Crystal & Space group & System & Method & Remark & Result \\
\hline
SnHfSr$_{2}$O$_{6}$ & I4/m & neutral Hf on the Sr site, 30-atom supercell, referenced to the pure elements & MACE-MPA-0+D3(BJ) (machine-learned potential) & - & defect formation enthalpy ΔH$_{f}$ 3.42 eV \\
ordered PtS$_{0.5}$Se$_{1.5}$ & P$\bar{3}$m1 & neutral S interstitial, periodic cell with 36 atoms & r2SCAN & - & D(E) averaged from about 0.4 eV below to about 0.4 eV above E$_{F}$ 0.197 states/eV per atom \\
PbSn$_{2}$GeSi$_{8}$ & Cm & - & HSE06 & doubtful: it includes the strain energy of another functional's geometry & E$_{mix}$ (ref. Sn$_{3}$GeSi$_{8}$ and Pb$_{3}$GeSi$_{8}$, both Cm) 0.235 meV per atom \\
6R-CaSi$_{2}$ & - & (11$\bar{2}$0) surface plane, 7.7 Å thick layer & r²SCAN+rVV10 & doubtful: it includes the strain energy of another functional's geometry & E$_{surf}$ 1.12 J m⁻² \\
WTaTi$_{2}$N$_{4}$ & P3m1 & B substituting for N (next to 3 Ti and 3 W), substituted fraction x = 1/16 & PBEsol & - & lattice parameter a 2.887 Å; cell parameter along the c axis 11.12 Å; average distance from the dopant site to its 6 nearest neighbors 2.190 Å; per-atom volume change ΔV/V$_{0}$ 1.016 % \\
GaSe & - & freestanding sheet & HSE06@PBE & - & ionization potential (IP) 6.20 eV \\
NbVO$_{4}$ & I4$_{1}$md & - & SevenNet-0 (machine-learned potential) & - & V/N 11.7 Å³ per atom \\
stannite Cu2HgSnSe4 & I-42m & neutral Cu vacancy, 32-atom cell, from the pure elements & MACE-MPA-0 (machine-learned potential) & - & defect formation enthalpy ΔH$_{f}$ 0.34 eV \\